Simulation summary

DFT-LDA predicts that ScGaN<sub>2</sub> (Cm) (-2.25% biaxial strain in the (001) plane) (remark: doubtful) has an electron band mass of 0.71 mₑ.
DFT-LDA gives Pd<sub>3</sub>NiSi<sub>8</sub> (Cmmm) (on the lattice of Co3NiSi8) a density of states within about 0.4 eV of the Fermi energy of 0.279 states/eV per atom.